Calculated properties

Within PBEsol ΔSCF on r2SCAN+rVV10 geometries, a C atom (in C6H15HfN2; bonded to 3 H and C; 4.1 Å above the adsorbate-free surface's top heavy atom) of the adsorbed product of the step O-Hf(NEtMe)3* → O-Hf(NEtMe)(NMeCHMe)* + HNEtMe (earlier: Hf(NEtMe)4 binds at O-H and loses NEtMe as HNEtMe) on hydroxylated α-cristobalite SiO2(101) (single silanols, 4.9 OH/nm²) (coverage 0.61 per nm²) (remark: its lab check passed, but had no case like this; the product may have lower forms) is found to have a C 1s binding energy (referenced to the vacuum level of the adsorbate-free surface, calibrated to one measured line) of 289.96 eV.